When triclinic YMnW2O8 (space group P1) is calculated with r2SCAN+U, the E_form is -2.55 eV/atom.
When tetragonal LaTiIr (space group P4/nmm) is calculated with r2SCAN meta-GGA, the ρλ product along the least favorable axis is 10.9 ×10⁻¹⁶ Ω m².
When DyCd2SbO6 (space group R3) is calculated with r2SCAN shifted to the HSE06 gap, the n(0) is 1.97, the optical permittivity ε_opt is 3.89, the refractive index at 589 nm is 2.01, the double refraction at long wavelengths is 0.041, the 589 nm birefringence is 0.044 and the Abbe number (ν_d) is 32.
When NH4CaBr3 (space group Pnma) is calculated with r2SCAN+rVV10, the E_form is -1.17 eV/atom.
When Na2Ba6Nb2O9(PO4)2 (space group P-3m1) is calculated with r2SCAN meta-GGA, the m*_DOS (electrons) is 2.4 m0, the effective DOS N_c (T = 300 K) is 9.1e+19 cm⁻³, the energy separation between the two lowest conduction bands is 0.10 eV, the effective mass of a hole (m*_h) is 3.7 m0, the hole density-of-states effective mass is 4.3 m0 and the effective DOS N_v (T = 300 K) is 2.2e+20 cm⁻³.
We ran r2SCAN meta-GGA on zircon ErVO4 and found that its m*_DOS (electrons) is 1.2 m0, its effective DOS N_c (T = 300 K) is 3.3e+19 cm⁻³, its energy separation between the two lowest conduction bands is 0.57 eV, its effective mass of a hole (m*_h) is 4.1 m0, its hole density-of-states effective mass is 6.0 m0 and its effective DOS N_v (T = 300 K) is 3.7e+20 cm⁻³.
We ran r2SCAN meta-GGA on tetragonal SrPdZnSn2 (space group P4/nmm) and found that its plasma energy is 4.86 eV, its root mean square (RMS) electron velocity on the Fermi surface is 7.40 ×10⁵ m/s, its ρ_0 × λ is 16.3 ×10⁻¹⁶ Ω m², its lowest plasma frequency ω_p is 3.66 eV, its largest principal value of ω_p is 5.36 eV and its resistivity scaling figure of merit ρλ for the best axis is 13.3 ×10⁻¹⁶ Ω m².
When tetragonal Ti2RhPd (space group P4/mmm) is calculated with r2SCAN meta-GGA, the bare Drude plasma energy is 4.79 eV, the lowest bare plasma energy over all polarisations is 4.73 eV, the energy of the lowest plasmon mode is 11.47 eV, the plasmonic figure of merit −ε′/ε″ at 633 nm is 0.20, the α_s (opaque sample) is 39 % and the visible light transmission (VLT) through a 10 nm film is 26 %.
When hexagonal Mg2Fe3Ge (space group P63/mmc) is calculated with r2SCAN meta-GGA, the colour parameter L* is 79, the a* value is 1, the colour coordinate b* is 1 and the C*_ab is 1.
We ran r2SCAN+U on trigonal RbSrPuBr6 (space group P-31c) and found that its magnetic moment is 0.56 Bohr magnetons per atom.
When orthorhombic Ni3GeS (space group Pmc21) is calculated with r2SCAN meta-GGA, the DOS at the Fermi level is 0.49 per eV per atom.
We ran r2SCAN meta-GGA on orthorhombic SrNi5Si2 (space group Immm) (remark: metallic, and in good metals electrons carry most of the heat) and found that its Pugh's ratio B/G is 1.77, its P-wave velocity V_P is 5.55 km/s, its transverse acoustic velocity is 3.15 km/s, its Debye sound velocity v_D is 3.50 km/s, its Debye temperature θ_D is 433 K and its minimum lattice thermal conductivity is 1.1 W/m-K.
We ran r2SCAN meta-GGA on monoclinic Na5PuO5 (space group C2/m) and found that its hole effective mass m_h* at 12° from [001] is 25 m0 and its hole effective mass along the b axis is 35 m0.
When triclinic YPTeSe3 (space group P-1) is calculated with r2SCAN+rVV10, the hydrostatic pressure coefficient of the energy gap is -108 meV/GPa, the calculated slope of E_g versus the natural logarithm of volume is 2.50 eV, the calculated derivative of the smallest direct gap with respect to ln V is 1.94 eV and the bulk modulus under hydrostatic loading is 23.1 GPa.
When rhombohedral Rb3Bi3ZrS8 (space group R-3m) is calculated with r2SCAN+rVV10, the Bi quadrupolar coupling constant C_Q (absolute value) is 47.1 MHz, the highest nuclear quadrupole resonance frequency of bismuth is 7.53 MHz, the zirconium electric field gradient (V_zz) is 2.31 ×10²¹ V/m², the asymmetry parameter of the electric field gradient at Zr is 0.00, the Zr quadrupolar coupling constant C_Q (absolute value) is 9.82 MHz and the highest nuclear quadrupole resonance frequency of zirconium is 2.95 MHz.
We ran r2SCAN+rVV10 on monoclinic CuMnFeTe3 (space group P21/m) and found that its E_form is -0.23 eV/atom.
We ran r2SCAN meta-GGA on hexagonal Cu10Ge3 (space group P63/m) and found that its E_form is 0.06 eV/atom.
When orthorhombic NaClO4 (space group Pnma) is calculated with r2SCAN meta-GGA, the Cl 3p orbital occupancy per atom is 1.4, the VBM-referenced center of mass of the occupied Cl 3p partial DOS is -7.24 eV, the O 2p orbital occupancy per atom is 4.7 and the VBM-referenced center of mass of the occupied O 2p partial DOS is -2.72 eV.
When cubic Co2NbIn (space group Fm-3m) is calculated with r2SCAN meta-GGA, the mean atoms-in-molecules (AIM) charge on Co is -0.57 e, the mean atoms-in-molecules (AIM) charge on Nb is 1.03 e and the mean atoms-in-molecules (AIM) charge on In is 0.11 e.
We ran r2SCAN meta-GGA on orthorhombic Cu4OF5 (space group Pmn21) and found that its oxygen site moment is 0.32 μ_B.
When GaPO3Se (space group P1) is calculated with HSE06 hybrid DFT, the calculated band gap E_g is 4.29 eV.
When orthorhombic Sc4SnCBi (space group Cmcm) is calculated with r2SCAN meta-GGA, the ε_2 at 0.5 eV excluding the intraband (Drude) term is 18, the ε_2 at 0.75 eV excluding the intraband (Drude) term is 18, the ε_2 at 1 eV excluding the intraband (Drude) term is 20, the ε_2 at 1.25 eV excluding the intraband (Drude) term is 16, the ε_2 at 1.5 eV excluding the intraband (Drude) term is 13 and the ε_2 at 2 eV excluding the intraband (Drude) term is 17.
When Sn6P2TeSe3 (space group C2/m) is calculated with r2SCAN+rVV10, the E_form is -0.23 eV/atom.
We ran r2SCAN meta-GGA on monoclinic Ca2Al2SiO7 (space group P21) and found that its electron effective mass along c is 0.46 m0, its electron m* (∥ b) is 0.46 m0 and its electron effective mass m* parallel to the reciprocal axis a* is 0.53 m0.